First-principles data

optB88-vdW//rev-vdW-DF2 predicts that CH₃CNHCH₃* on Rh(111) (remark: the same calculation in rev-vdW-DF2 missed its lab check) has a formation energy (against CH4(g), NH3(g) and H2(g)) of 1.64 eV. rev-vdW-DF2 predicts that Ir(EtCp) adsorbed on Ir(111) (remark: this method missed its lab check) has a formation energy (against Ir(s), CH4(g) and H2(g)) of 5.80 eV. RPBE//rev-vdW-DF2 gives NH₂NH/Ru(0001) with 2.5 acac nm⁻² preadsorbed (1.59 nm² cell, acac: acetylacetonate) (remark: the same calculation in rev-vdW-DF2 missed its lab check on clean surfaces) a formation energy (against NH3(g) and H2(g)) of 1.04 eV. HISS gives interstitial F in amorphous In-Ga-Zn oxide (In:Ga:Zn = 2:1:1) (at a site where it rests at charge -1 as a fluoride ion, with F bonded to In at 2.26 Å, In at 2.44 Å, In at 2.47 Å, Fermi level at the conduction band minimum, against ½F2) (remark: a learned potential made the glass; not checked against measurements; one site in one model) a formation energy (charge -1) of -3.49 eV. RPBE//rev-vdW-DF2 predicts that TiNCl₃ on N/Ti-terminated TiN(100) (remark: the same calculation in rev-vdW-DF2 missed its lab check) has a formation energy (against Ti(s), HCl(g), NH3(g) and H2(g)) of -4.92 eV. rev-vdW-DF2 gives SiH₂Cl on Si-terminated C54 TiSi₂(111) with 8.8 preadsorbed Si atoms per nm² (slab area 1.36 × 10⁻¹⁴ cm² per cell) (remark: this method missed its lab check on clean surfaces) a formation energy (against SiH4(g), HCl(g) and H2(g)) of -1.39 eV and a change in adsorption energy from the clean surface (positive if weaker) of -0.04 eV. rev-vdW-DF2 gives Rh(cyclo[CCHCHCHCH]) adsorbed on Si-terminated MnP-type RhSi(011) (axes b < a < c) (remark: this method missed its lab check) a formation energy (against Rh(s), CH4(g) and H2(g)) of 5.11 eV. HSE06 (relaxed in HSE06) gives interstitial O in amorphous In-Zn oxide (In:Zn = 1:3) (at a site where it rests at charge 0 as a peroxide ion, with O bonded to Zn at 1.98 Å, In at 2.13 Å, and O bonded to Zn at 1.95 Å, Zn at 2.16 Å, Zn at 2.19 Å, Fermi level at the conduction band minimum, against ½O2) (remark: a learned potential made the glass; not checked against measurements, and a related check on crystals missed; one site in one model) a formation energy (charge 0) of 0.91 eV, a formation energy (charge -1) of 0.26 eV and a formation energy (charge -2) of -0.65 eV. HISS predicts that an O vacancy in the interface region of SiO₂ on Si(001), model 3 (5.6 Å into a-SiO₂ from interface 1, 2 Si neighbors, EF = E_VBM(Si), O₂ molecule reference) (remark: one site in one model; not converged with the cell's size; not checked against measurements) has a formation energy (charge +1) of 7.73 eV. rev-vdW-DF2 gives CH₃CHC* on tetragonal MoSi₂(110) (Mo/Si termination) (remark: this method missed its lab check) a formation energy (against CH4(g) and H2(g)) of 2.01 eV. RPBE//rev-vdW-DF2 predicts that atomic Mo adsorbed on Mo(321) (remark: the same calculation in rev-vdW-DF2 missed its lab check) has a formation energy (against Mo(s)) of 0.50 eV. r2SCAN gives one absorbed water molecule (undissociated or split into a hydroxyl pair) in an amorphous oxide with cation ratio In:Ga:Zn = 3:1:2 (at a site beside a void where it rests at charge 0 as two hydroxyls, with O bonded to Ga at 2.10 Å, In at 2.31 Å, In at 2.42 Å, and O bonded to Ga at 1.93 Å, In at 2.12 Å, Zn at 2.40 Å, Fermi level at the conduction band minimum, against water vapour) (remark: a learned potential made the glass; not checked against measurements, and a related check on crystals missed; without dispersion; one site in one model; includes a lasting rearrangement of the glass) a formation energy (charge 0) of -1.32 eV. r2SCAN+rVV10//rev-vdW-DF2 predicts that adsorbed CH₂OH on Si-terminated NiSi₂(111) (remark: the same calculation in rev-vdW-DF2 missed its lab check) has a formation energy (against CH4(g), H2O(g) and H2(g)) of 0.82 eV. HSE06 (relaxed in HSE06) gives one added water molecule (whole or as two hydroxyls) in amorphous Ga-Zn oxide (Ga:Zn = 5:1) (at a site beside a void where it rests at charge 0 as two hydroxyls, with O bonded to Ga at 1.97 Å, Ga at 2.08 Å, Ga at 2.11 Å, and O bonded to Ga at 1.86 Å, Ga at 2.15 Å, Fermi level at the conduction band minimum, against water vapour) (remark: a learned potential made the glass; not checked against measurements, and a related check on crystals missed; without dispersion; one site in one model) a formation energy (charge 0) of -0.16 eV. RPBE//rev-vdW-DF2 gives SiF₂I adsorbed on the Si-terminated (112) surface of tetragonal WSi₂ (remark: the same calculation in rev-vdW-DF2 missed its lab check; some starts fell apart, so it may be short-lived) a formation energy (against HF(g), SiH4(g), HI(g) and H2(g)) of -3.35 eV. HSE06 predicts that O interstitial in low-density amorphous InGaZnO₄ (5.24 g/cm³) (at a site where it rests at charge 0 as a peroxide ion, with O bonded to Ga at 1.93 Å, In at 2.28 Å, and O bonded to Zn at 1.96 Å, In at 2.22 Å, Fermi level at the conduction band minimum, against ½O2) (remark: a learned potential made the glass; not checked against measurements, and a related check on crystals missed; a single hole may be bound too weakly; one site in one model; a lower form of another sort isn't counted) has a formation energy (charge -1) of 0.56 eV. r2SCAN predicts that Cl on O's site in amorphous In-Zn oxide (In:Zn = 1:2) (at an O site originally bonded to Zn at 2.02 Å, Zn at 2.04 Å, In at 2.09 Å, In at 2.16 Å, Fermi level at the conduction band minimum, against ½Cl2 and ½O2) (remark: a learned potential made the glass; not checked against measurements; one site in one model) has a formation energy (charge +1) of 1.18 eV. rev-vdW-DF2 predicts that CH3CNCH2 adsorbed on Co/Si-terminated CoSi2(110) (remark: this method missed its lab check) has a formation energy (against CH4(g), NH3(g) and H2(g)) of 2.60 eV. RPBE//rev-vdW-DF2 gives ScCp adsorbed on Sc/Si-terminated ScSi(010) (axes c < a < b) (remark: the same calculation in rev-vdW-DF2 missed its lab check; the program warned about an electronic state) a formation energy (against Sc(s), CH4(g) and H2(g)) of 5.86 eV. r2SCAN gives O interstitial in amorphous In-Ga-Zn-O (In:Ga:Zn = 2:3:1) (Fermi level at the CBM, chemical potential set by ½O₂, site forming a peroxide-type O–O dimer in the 0 charge state, with Ga neighbors at 1.93 and 1.96 Å from one atom and 2.00 and 2.07 Å from the other) (remark: a learned potential made the glass; not checked against measurements, and a related check on crystals missed; one site in one model) a formation energy (charge 0) of 0.83 eV. HSE06 gives interstitial hydrogen near the interfaces of SiO₂ on the polar basal faces of 4H-SiC (1.0 Å into the 4H-SiC from interface 1, the Si face, (0001), of 4H-SiC against SiO2, bonded to 1 C + 1 Si at charge +1, bonded to 3 Si at charge -1, Fermi level at the VBM of 4H-SiC, against H2 molecules) (remark: one site in one model; its depth differs with its charge; not checked against measurements) a formation energy (charge -1) of 4.10 eV. RPBE//rev-vdW-DF2 predicts that Al(CH₃)₃F on the γ-TiAl(110) surface terminated by Al (remark: the same calculation in rev-vdW-DF2 missed its lab check) has a formation energy (against Al(s), CH4(g), HF(g) and H2(g)) of 0.37 eV. optB88-vdW//rev-vdW-DF2 gives CHCCHCHC* on Ni(111) (remark: the same calculation in rev-vdW-DF2 missed its lab check) a formation energy (against CH4(g) and H2(g)) of 5.48 eV. RPBE//rev-vdW-DF2 gives SiH₂N(C(CH₃)(NCH₃))(CH₃) on the CoSi(100) surface terminated by both Co and Si (remark: the same calculation in rev-vdW-DF2 missed its lab check) a formation energy (against CH4(g), NH3(g), SiH4(g) and H2(g)) of 4.17 eV. DD-PBE0 gives amorphous indium zinc oxide (5:1 In:Zn) with one O replaced by F (at an O site originally bonded to Zn at 2.04 Å, In at 2.27 Å, In at 2.32 Å, In at 2.43 Å, In at 2.53 Å, Fermi level at the conduction band minimum, against ½F2 and ½O2) (remark: a learned potential made the glass; not checked against measurements; one site in one model) a formation energy (charge +1) of -1.48 eV and a formation energy (charge -1) of 0.29 eV. HISS gives one H substituting for O in amorphous In-Ga-Zn oxide (In:Ga:Zn = 5:1:6) (averaged over sites, Fermi level at EC, chemical potentials from ½O₂ and ½H₂) (remark: a learned potential made the glass; not checked against measurements) a formation energy (charge +1) of 3.22 eV. r2SCAN gives F occupying the oxygen site in amorphous 1:3:6 In-Ga-Zn oxide (on O site, pre-defect bond distances to Ga/Zn/Zn = 1.82/1.87/1.94 Å, EC − EF = 0, w.r.t. ½F₂ and ½O₂) (remark: a learned potential made the glass; not checked against measurements; one site in one model) a formation energy (charge +1) of -0.79 eV. HSE06 (relaxed in HSE06) predicts that amorphous gallium zinc oxide (1:2 Ga:Zn) with one O replaced by Cl (in place of an O atom that was bonded to Ga at 1.83 and 1.85 Å and Zn at 1.99 Å, Fermi level at the bottom of the conduction band, with 1/2 Cl₂ and 1/2 O₂ as references) (remark: a learned potential made the glass; not checked against measurements; one site in one model; includes a lasting rearrangement of the glass) has a formation energy (charge +1) of 2.29 eV and a formation energy (charge -1) of 3.66 eV. r2SCAN+rVV10//rev-vdW-DF2 gives atomic N adsorbed on Al/Ir-terminated IrAl(110) (remark: the same calculation in rev-vdW-DF2 missed its lab check) a formation energy (against NH3(g) and H2(g)) of 0.96 eV. r2SCAN predicts that V_O near the Al₂O₃/GaN(0001) interface (GaN(0001)/a-Al₂O₃, Ga face, interface 1, 3.1 Å into a-Al₂O₃, site coordinated by 3 Al, Fermi energy at the GaN valence-band edge, vs. O₂ molecules) (remark: one site in one model; not checked against measurements) has a formation energy (charge +1) of 4.50 eV and a formation energy (charge 0) of 6.46 eV. r2SCAN predicts that O interstitial in amorphous In-Ga-Zn-O (In:Ga:Zn = 1:1:4) (at a site where it rests at charge 0 as a peroxide ion, with O bonded to Zn at 1.94 Å, Zn at 2.02 Å, Zn at 2.26 Å, and O bonded to In at 2.11 Å, In at 2.19 Å, Fermi level at the conduction band minimum, against ½O2) (remark: a learned potential made the glass; not checked against measurements, and a related check on crystals missed; one site in one model) has a formation energy (charge 0) of 0.55 eV and a formation energy (charge -2) of -0.62 eV. RPBE//rev-vdW-DF2 gives Ta(N(CH₃)₂) adsorbed on Si-terminated TaSi₂(10-12) (remark: the same calculation in rev-vdW-DF2 missed its lab check) a formation energy (against Ta(s), CH4(g), NH3(g) and H2(g)) of 1.48 eV.